DFT results

crystal, space group, system, method, remark, result
amorphous SiO2 surface bearing 4.1 OH groups per nm², -, "H2O adsorbed on a full inhibitor layer of HCOOH (bound by HCOOH + OH* → CHO2* + H2O; 4.1 per nm²), cell footprint 1.45 nm², gas pressure set to 10 Pa", transition-state theory on optB88-vdW//r²SCAN+rVV10, r2SCAN+rVV10 missed its lab check on layers' densities and losses; one patch of a glass that a learned potential made; the reference surface relaxed to a lower form; the slab has a lower form, "log10 of the equilibrium fractional coverage by the intact molecule at 250 °C, ignoring reactions -5.7"
Ge (germanium), Fd-3m, "under uniaxial tension along [221], all other stress components relaxed", r2SCAN, -, ΔV/V0 at 15% tensile strain 10.1 %; ΔV/V0 at 17.5% tensile strain 11.4 %; ΔV/V0 at 20% tensile strain 12.1 %; ΔV/V0 at 22.5% tensile strain 13.2 %; ΔV/V0 at 25% tensile strain 13.8 %; ΔV/V0 at 27.5% tensile strain 19.7 %
reactant-complex minimum on the gas-phase potential energy surface for the oxidative addition Ru(CO)4 + HI → RuHI(CO)4, -, spin multiplicity 1, ωB97X-D3(BJ), -, I-H bond length (bond that breaks during the reaction) 1.62 Å; Mayer bond order for the iodine–hydrogen bond that undergoes cleavage in the reaction 0.94; r_Ru–I (bond formed during the reaction) 2.70 Å; Mayer bond index of the Ru-I bond that the reaction creates 0.62; r_Ru–H (bond formed during the reaction) 3.50 Å; Mayer bond index of the Ru-H bond that the reaction creates 0.00
pristine Ru(0001), -, "reaction BuSH → C4H9S* + H* (by C-H scission; BuSH = butanethiol), cell footprint 1.01 nm², gas pressure set to 10 Pa", transition-state theory on r²SCAN+rVV10, this method missed its lab check on sticking probabilities; assumes that the H is carried off; with estimated vibrations, "log10 of the net rate per site in s⁻¹ at 150 °C, for this reaction in the absence of competing ones 4.4; log10 of the net rate per site in s⁻¹ at 250 °C, for this reaction in the absence of competing ones 4.4; log10 of the net rate per site in s⁻¹ at 350 °C, for this reaction in the absence of competing ones 4.3; log10 of the net rate per site in s⁻¹ at 450 °C, for this reaction in the absence of competing ones 4.3"
"monolayer MoS2, after replacing 8.6 S per nm² by Cl", -, "reaction S(surface) + 1/2 Cl2(g) → Cl(surface) + 1/2 S2(g), 1.40 nm² cell", r²SCAN+rVV10, "not checked against measurements; a rebuilt layer, which a real surface needn't reach", "cumulative average reaction energy up to this coverage, starting from zero 1.04 eV"
conversion of H2O + Ti(OH)3(OHf(OH)3) to Hf(OH)4 + Ti(OH)4 in water, -, "un-ionized molecules at 1 M in pure water, without explicit solvation", DLPNO-CCSD(T)/CBS//B3LYP-D4 plus ωB97M-V/SMD solvation, checked against only a few measurements, G(products) − G(reactants) at 25 °C 25.1 kJ mol⁻¹
AlHF2 on the Al-terminated (110) surface of Al3Ti, -, -, optB88-vdW//rev-vdW-DF2, the same calculation in rev-vdW-DF2 missed its lab check, "adsorption energy (negative values indicate binding) -1.86 eV; formation energy relative to Al(s), HF(g) and H2(g) -4.36 eV"
Cu (copper), Fm-3m, "free-standing [100] nanowire (d = 0.92 nm), 21 atoms per unit cell, T = 300 K, transport along the wire axis", RPBE on rescaled r²SCAN geometries, not checked against measurements, G_ball 10.1 G₀; Sharvin conductance per unit cross section GSh/A 1.10 ×10¹⁵ S/m²; ballistic conductance per area normalized to the bulk value 1.05; (σ/τ)/(σ/τ)_bulk at equal constant τ 0.876
Pd substituting for one Ru atom at a depth of 4.3 Å in Al-terminated RuAl(100), -, -, BEEF-vdW on rescaled rev-vdW-DF2 geometries, the same calculation in rev-vdW-DF2 missed its lab check on pure metals, "E_sub (Pd replacing Ru, solid Pd and Ru as references) -0.83 eV"
Pt5InAs, P4/mmm, r2SCAN structure, r²SCAN + SOC, -, "specific Sharvin conductance, (001) plane 0.207 ×10¹⁵ S/m²; specific Sharvin conductance, (100) plane 0.154 ×10¹⁵ S/m²; specific Sharvin conductance, (110) plane 0.157 ×10¹⁵ S/m²; specific Sharvin conductance, (101) plane 0.171 ×10¹⁵ S/m²; specific Sharvin conductance, (111) plane 0.163 ×10¹⁵ S/m²"
surface reaction SiClI3(ads) → SiI3(ads) + Cl(ads) on C49-TiSi2(021) with Si termination (lattice parameters a < c < b), -, -, optB88-vdW//rev-vdW-DF2, "the same calculation in rev-vdW-DF2 missed its lab check; the path may rise further; only an estimate, as no saddle converged; further bonds break past the saddle", activation energy from the adsorbed reactant 0.21 eV; ETS relative to the gas-phase reactant -0.53 eV
interstitial H in amorphous InGaZnO4 of low density (4.75 g/cm³), -, "168-atom sample no. 8, Fermi level at the conduction band minimum, against ½H2", DD-PBE0, "a learned potential made the glass; the activation energy is too high, to judge by measurements", "E_f + Em (lowest formation energy, long-range migration barrier), q = +1 1.20 eV"